crystal & symmetry & case & theory & remark & result \\
\hline
zincblende boron nitride & - & C on the N site adjacent to Mg on the B site, charge -1, C3v symmetry, atom: the defect's C, with 3 B and 1 Mg as neighbours & RPBE at r²SCAN's lattice & - & highest single-atom vibrational wavenumber with all other atoms frozen 999 1/cm \\
gas-phase abstraction Ti(N(CH3)2)2Cl2 + SiCl3 → Ti(N(CH3)2)2Cl + SiCl4 & - & - & ωB97M-V//ωB97X-D3(BJ) & this method missed its lab check on activation energies & activation enthalpy at 298 K relative to the separated reactants on the doublet surface -11.8 kJ mol⁻¹ \\
a-In-Ga-O (cation ratio In:Ga = 1:5) & - & O atom (bonded to 1 In and 2 Ga at 1.84 to 2.16 Å), defect-free quenched configuration #5 & HSE06 on r²SCAN geometries & such values missed their lab check; a learned potential made the glass & NQCC C_Q for ¹⁷O 6.49 MHz \\
second intermediate in the aqueous cleavage of the Si-N bond of Si(NH2)F2-NHSiH3 (a cluster model of silicon nitride) by HF with H3PO4 & - & 3 further explicit waters, etchant at 1 mol/L, its parts already together, associative path; at this point: adduct & B3LYP-D4/C-PCM & - & length of the Si–N bond to the leaving group 1.823 Å; new-bond length d(Si–O) 1.839 Å; angle between the newly bound group and the leaving group at the reaction center 93 deg \\
Br-doped Cu Σ5 (310)[001] symmetric tilt grain boundary (fcc) & - & solute on the Cu site 1.6 Å away from the interface plane, boundary area of 0.81 nm² per solute atom & r²SCAN & this method missed its lab check & impurity segregation energy with respect to the substitutional position in bulk Cu (negative = attractive) -0.66 eV \\
bare rutile SnO2(110) & - & ordered monolayer of the phosphonic acid C12H11O3P (R-PO(OH)2 → RPO3H* + H*, R = biphenyl-4-yl, H* on a surface anion), 4.66 molecules per nm², 2 per cell & optB88-vdW on rev-vdW-DF2 geometries & not checked against measurements; sensitive to the slab's thickness; not every molecule is bonded to the surface; protons moved, so the layer isn't quite the equation's product & energy of reaction per attached molecule starting from the unfunctionalised substrate and the gas (negative if downhill) -3.51 eV \\
near-interface V_O–H defect in the a-Al2O3/β-Ga2O3(-201) stack & - & at a depth of 5.0 Å in amorphous Al2O3 from interface 1 & HISS & one site in one model; a lower structure may be missing; the passivant doesn't stay bonded at the defect; not checked against measurements & binding energy (positive if bound) relative to a free H atom (Fermi level at the VBM of β-Ga2O3) 5.87 eV; binding energy (positive if bound) relative to a free H atom (Fermi level at mid-gap of β-Ga2O3) 3.20 eV \\
Ruddlesden-Popper-type Ba4Zr3O10 & - & (001) film, ε_biax = 0%, Cmce & PBEsol & not checked against measurements; its symmetry isn't settled & lowest non-acoustic phonon frequency at the gamma point (34-atom cell, LO-TO splitting omitted) 18 1/cm; maximum zone-center optical frequency ω_max for the 34-atom cell excluding LO-TO splitting 782 1/cm \\
hydroxylated wurtzite ZnO(10-10), with 3.0 terminal OH, 3.0 bridging OH and 3.0 H2O per nm² & - & reaction O-H* + WF6 → O-WF5* + HF (first ligand exchange), 1.34 nm² cell & ωB97M-V//r²SCAN+rVV10 & not checked against measurements & reaction energy at the most stable site found, from separated reactants to separated products -0.94 eV \\
the transition state of the gas-phase ligand exchange BCl(CH3)2 + Al(CH3)3 → B(CH3)3 + Al(CH3)2Cl & - & singlet path & ωB97X-D3(BJ) & - & B-Cl distance (breaking bond) 1.87 Å; Mayer bond index of the breaking B···Cl bond 0.94; Al-C distance (breaking bond) 2.00 Å; Mayer bond index of the breaking Al···C bond 0.89; r(B–C) for the bond being formed 2.49 Å; Mayer bond order (MBO) of the B–C bond being formed 0.20 \\
transition state of the gas-phase abstraction Pt(CH3)3Cp + NH2 → Pt(CH2)(CH3)2Cp + NH3 & - & via the spin-doublet route & ωB97X-D3(BJ) & - & C-H distance (breaking bond) 1.28 Å; Mayer bond index of the breaking C···H bond 0.62; r(N–H) for the bond being formed 1.33 Å; Mayer bond order (MBO) of the N–H bond being formed 0.47 \\
SiH3Cl* → SiH3* + Cl* on the Si-terminated tetragonal MoSi2(112) surface with 4.0 N(CH3)2/nm² preadsorbed & - & surface cell area 1.24 nm² & r²SCAN+rVV10//rev-vdW-DF2 & the same calculation in rev-vdW-DF2 missed its lab check on clean surfaces' barriers; an adsorbed state may be short-lived; the barrier may be too low, as DFT didn't follow the whole path & E_a of the reverse step, with the products adsorbed apart as the reference 2.17 eV \\
Si(CH3)(OH)2-OH + H2O reaction (aqueous, H3PO4-assisted, Si-O cleavage, low-k OSG cluster model) & - & plus 3 explicit H2O, etchant conc. 1 M, proceeding associatively & ωB97M-V/SMD//B3LYP-D4 & this method missed its lab check & gas-phase electronic term ΔE‡_gas of the Gibbs energy of activation at 25 °C 17.2 kJ mol⁻¹; solvation part of ΔG_act (continuum model, T = 25 °C) 0.4 kJ mol⁻¹; ZPE correction to the activation free energy at 25 °C 7.6 kJ mol⁻¹; thermal enthalpy correction to ΔG‡ (excluding ZPE) at 25 °C -4.4 kJ mol⁻¹; entropic contribution (−TΔS‡) to the Gibbs free energy of activation at 25 °C 62.5 kJ mol⁻¹ \\
Al_Hf near the a-HfO2/a-Al2O3 interface & - & distance to interface 2 = 2.2 Å, in a-HfO2, O coordination number 6 & HSE06 & one site in one model & total spin magnetisation in charge state 0 1 Bohr magnetons; d(Al–O), shortest bond of the Al atom, q = 0 1.811 Å; IAO charge of the Al atom, charge state 0 1.24 e; largest local magnetic moment by Hirshfeld analysis, on O, charge state 0 0.82 Bohr magnetons \\
ferroelectric orthorhombic hafnium oxide & - & Si on the Hf site adjacent to an interstitial H atom, charge 0, spin 1/2, about C1 symmetry, nucleus: O with 1 H at 1.00 Å and 3 Hf at 2.16 to 2.26 Å, 2.8 Å from the atom with the most spin & r²SCAN on HSE06 geometries & this charge is never the stable one; the electron may be partly the host's own; in a test radical the isotropic part was over 25% off the all-electron value & ¹⁷O hyperfine coupling (A_xx + A_yy + A_zz)/3 -68.8 MHz; ¹⁷O dipolar hyperfine coupling T (A∥ = a_iso + 2T) -15.8 MHz \\
anatase TiO2 with 2 Ga for Ti and 1 O vacancy in 24 formula units & - & lowest arrangement found, stress-free, space group P2/m & PBEsol & not checked against measurements; its symmetry isn't settled & lowest non-acoustic phonon frequency at the gamma point (71-atom cell, LO-TO splitting omitted) 21 1/cm; maximum zone-center optical frequency ω_max for the 71-atom cell excluding LO-TO splitting 945 1/cm \\
amorphous In-Ga-Zn oxide (In:Ga:Zn = 1:2:1) & - & Ga atom (bonded to 5 O; 3.93 Å from the defect) at an O vacancy holding one H (charge -1; as H on metal; the missing O was bonded to 2 In and 1 Ga; nearest metals Zn at 1.6 Å, Ga at 1.7 Å, In at 2.3 Å, In at 2.5 Å and In at 3.7 Å) & r²SCAN & such values missed their lab check; a learned potential made the glass; metals trap two of the electrons, and in HSE06 such forms are almost never as stable as charge +1; the sign means little, as η is near 1 & ⁷¹Ga C_Q 17.8 MHz; electric field gradient asymmetry parameter 0.92 \\
ion-pair production in the gas phase (e + W(CO)3(N2) → CO⁺ + W(CO)2(N2)⁻ + e) & - & - & CCSD(T)//ωB97X-D3(BJ) & not checked against measurements & thermodynamic threshold energy at 0 K 14.55 eV \\
dimerized Si(100) (2×1) fully covered by OH/H pairs, one per dimer, with the OH groups in line along one side of the row & - & F atom (in C5H2F6O2; bonded to C; one of 6 alike) of reacted hexafluoroacetylacetone (enol) (inserted into a surface Si-Si bond), coverage = 0.85/nm2 & PBEsol ΔSCF on r²SCAN+rVV10 geometries & not checked against measurements; the surface is metastable, as it has a lower form; other products may be lower & F 1s chemical shift relative to F bonded to C in gas-phase Hhfac, mean over 6 alike atoms -2.27 eV \\
the reaction ZrCpCl3* + AlH3* → ZrCpCl2* + AlH3Cl* on Al-terminated D023-ZrAl3(110) & - & - & harmonic transition-state theory on RPBE//rev-vdW-DF2 & the saddle is mainly another motion than the bond's breaking; further bonds break past the saddle & log10 of the forward rate constant in s⁻¹ at 200 °C, per site at unit coverages 6.4; log10 of the forward rate constant in s⁻¹ at 300 °C, per site at unit coverages 7.5; log10 of the forward rate constant in s⁻¹ at 400 °C, per site at unit coverages 8.3; log10(k_rev/s⁻¹) at 300 °C, per site at unit coverages 5.0 \\
Ti(0001) at a terrace loading of 7.6 F/nm² & - & etch step *TiF2 + *F → TiF3(g) (the Ti is an adatom, and takes F from the terrace), 1.19 nm² surface cell & r²SCAN+rVV10 & not checked against measurements; r2SCAN+rVV10's magnetism here may be an artefact; the open-shell product is less sure & reaction energy to the separated products 4.48 eV; desorption energy of the gaseous reaction product 3.78 eV \\
isolated slab with 8 metal-atom layers built from bulk ferroelectric Pca21 Hf0.5Zr0.5O2 in the (011) orientation & - & polar c axis, alternating Hf and Zr planes, 1×2 supercell, 1 OH⁻ adsorbed on the positive surface and 1 H⁺ on the negative surface per 75 Å² cell & one-shot HSE06 on r²SCAN+rVV10 orbitals and geometries & not checked against measurements; sensitive to the arrangement of H; the k-mesh can miss a band edge & ionization energy (IE) at the face with negative polarization charge 6.62 eV; electron affinity of the negative polar surface 2.08 eV \\
aqueous cleavage of the Ga-O bond of [Ga(OH)3-OSi(OH)3]⁻ (a cluster model of a silicate of Ga) by HF with H3O⁺ & - & extra explicit H2O: 3, etchant: 1 mol/L, preassociated, pathway: metal binds incoming ligand first & PBE0-D3(BJ)/SMD//B3LYP-D4 & this method missed its lab check; the metal has fewer neighbors than in many solids, so may react far more easily than its film; the metal may hold too few waters; ωB97M-V's barriers on metals are below measured ones; forms with a further bridge, which can be much lower, were left out & Gibbs free energy barrier at 25 °C (largest rise from the reactants or any preceding minimum) 24.6 kJ mol⁻¹; base-10 logarithm of the per-bond Eyring rate in s⁻¹ at 25 °C and a pre-associated etchant concentration of 1 mol L⁻¹ 8.5 \\
bottom Mo(110) / wurtzite Al0.67Sc0.33N (0001) / top W(110) capacitor at short circuit & - & 8 cation planes thick, ordered alloy with zigzag chains of the rarer cation, bcc Mo and bcc W strained to fit the film, abrupt single-domain model, polarized away from the top interface & LDA on r²SCAN+rVV10 geometries & the same calculation in HSE06 missed its lab check & n-type SBH (polarization away from the interface) 0.70 eV; n-type SBH (polarization into the interface) 1.10 eV; hole barrier height for polarization directed away from the interface 2.10 eV; Schottky barrier for holes Φ_Bp (P toward the contact) 1.70 eV \\
cubic boron arsenide & - & As antisite on the B site, M_tot = 1 μ_B at q = +1, M_tot = 0 μ_B at q = 0 & r²SCAN & such barriers missed their lab check, and real ones can be far lower & Marcus activation energy for electron capture by the defect in charge state +1 0.80 eV \\
In-Ga-Zn oxide (amorphous, 3:1:1 metal atomic ratio) & - & Ga atom (bonded to 4 O; 1.80 Å from the defect) at an O vacancy (charge +2; the missing O was bonded to 2 In and 1 Ga; nearest metals Ga at 1.8 Å, In at 2.0 Å, In at 2.5 Å, In at 3.4 Å and Zn at 3.5 Å) & r²SCAN & such values missed their lab check; a learned potential made the glass; includes a lasting rearrangement of the glass & ⁷¹Ga C_Q 17.6 MHz; electric field gradient asymmetry parameter 0.20 \\
β-Si3N4(0001) with 6.0 NH2 and 6.0 NH per nm² & - & reaction N-H* + YCp3 → N-Y(C5H5)2* + CpH (first ligand exchange), 1.50 nm² cell & r²SCAN+rVV10 & - & product bond length r(Y–N) for the newly formed bond 2.19 Å \\
(100) facet of LiF & - & reaction Li(PEt3)* + F* → Li vacancy + LiF(PEt3)(g) at a top Li atom (originally bonded to 5 F), 1.18 nm² surface cell & rev-vdW-DF2//r²SCAN+rVV10 & not checked against measurements & E_des of the etch product 3.51 eV \\
single Cr adatom at a close-packed step on the Ir(100) surface & - & - & r²SCAN+rVV10 & this method missed its lab check on metal adatoms & E_ad at the lower side of the step edge (isolated-atom reference, negative = stable) -4.721 eV \\
reaction of adsorbed Mo(OH)Cl4 with adsorbed H to produce adsorbed MoCl4 and H2O on the Mo/N-terminated (001) surface of β-Mo2N & - & - & rev-vdW-DF2 & this method missed its lab check; only an estimate, as no saddle converged & activation barrier with respect to the separately adsorbed reactants 1.81 eV \\
amorphous Cu50Zr50 with one Cu atom replaced by Mg & - & mean value over the sites sampled & r²SCAN & not checked against measurements; a learned potential made the glass; only 1 site gave a value; sites were chosen for an easy hop of the host's atom & energy gained on bringing a Cu vacancy from far away to a neighbouring site 0.42 eV \\
beta-gallium oxide & C2/m & native O interstitial, total spin moment of 0 μB in the 0 charge state and 1 μB in the -1 charge state, with a metastable structure in the 0 charge state & DD-r²SCAN & a lower electronic state was found; one charge is never the lowest (negative U); the host also self-traps holes; such values missed their lab check & vertical photoluminescence energy for hole capture at charge -1 1.11 eV \\